Calculated properties

BaGa2O4 (Cc) was studied in DFT-r2SCAN, where its Ba-projected mean phonon frequency equals 100 cm⁻¹, its Ga-projected mean phonon frequency equals 247 cm⁻¹ and its O-projected mean phonon frequency equals 438 cm⁻¹.

gallium aluminum telluride (GaAl₂Te₃) (C2/m, No. 12) was studied in r2SCAN+rVV10, where its Ga-projected mean phonon frequency equals 155 cm⁻¹, its Al-projected mean phonon frequency equals 274 cm⁻¹ and its Te-projected mean phonon frequency equals 102 cm⁻¹.

titanium silicide (Ti₃Si₂) (P4/mbm, No. 127) was studied in DFT-r2SCAN, where its Ti-projected mean phonon frequency equals 240 cm⁻¹ and its Si-projected mean phonon frequency equals 332 cm⁻¹.

calcium aluminum telluride (CaAl₂Te₄) (P4/nbm, No. 125) was studied in r2SCAN+rVV10, where its Ca-projected mean phonon frequency equals 111 cm⁻¹, its Al-projected mean phonon frequency equals 279 cm⁻¹ and its Te-projected mean phonon frequency equals 99 cm⁻¹.

Zr₂Se₃S₃ (Pm, No. 6) was studied in r2SCAN+rVV10, where its Zr-projected mean phonon frequency equals 187 cm⁻¹, its Se-projected mean phonon frequency equals 158 cm⁻¹ and its S-projected mean phonon frequency equals 245 cm⁻¹.

Within r2SCAN+U, RbVS₂O₈ (R3̄, No. 148) is found to have a Rb-projected mean phonon frequency of 72 cm⁻¹, a V-projected mean phonon frequency of 294 cm⁻¹, a S-projected mean phonon frequency of 683 cm⁻¹ and an O-projected mean phonon frequency of 514 cm⁻¹.

hexagonal GaYO₃ (P6₃cm, No. 185) was studied in DFT-r2SCAN, where its Y-projected mean phonon frequency equals 204 cm⁻¹, its Ga-projected mean phonon frequency equals 227 cm⁻¹ and its O-projected mean phonon frequency equals 437 cm⁻¹.

chromium selenide (Cr₂Se₃) (P3̄1c, No. 163) was studied in DFT-r2SCAN, where its ⟨ω_ph⟩ equals 177 cm⁻¹, its T_D derived from the average phonon frequency equals 339 K, its widest phononic band gap equals 0 cm⁻¹, its zero-point vibrational energy equals 32.9 meV/atom and its c_V(298 K) equals 0.342 J/g·K.